{"formula": "Ir(111) (clean surface)", "case": "reaction Ru(tmm)(CO)3 → C7H5O3Ru* + H* (by C-H scission; Ru(tmm)(CO)3 = tricarbonyl(trimethylenemethane)ruthenium), 1.02 nm² cell", "xc": "rev-vdW-DF2//r2SCAN+rVV10", "remark": "r2SCAN+rVV10 missed its lab check on barriers", "transition-state energy referenced to the reactants at infinite separation [eV]": -2.28}
{"formula": "Ir(CH3C(O)CHC(CH2)O)(acac)2 adsorbed on Al/Ir-terminated IrAl(110)", "case": "acac: acetylacetonate", "xc": "optB88-vdW//rev-vdW-DF2", "remark": "the same calculation in rev-vdW-DF2 missed its lab check", "energy of formation from Ir(s), CH4(g), H2O(g) and H2(g) [eV]": 14.39}
{"formula": "one Re atom on free-standing monolayer 1H-MoS2 with one Mo vacancy", "xc": "RPBE on r2SCAN+rVV10 geometries", "remark": "the same calculation in r2SCAN+rVV10 missed its lab check", "energy relative to an adatom on the pristine sheet at its deepest site [eV]": -11.06}
{"formula": "B2 adsorbed on δ-Ni2Si(100) (b < a < c setting) with Ni termination", "xc": "r2SCAN+rVV10//rev-vdW-DF2", "remark": "the same calculation in rev-vdW-DF2 missed its lab check", "formation energy referenced to gas-phase BH3 and H2 [eV]": -1.16}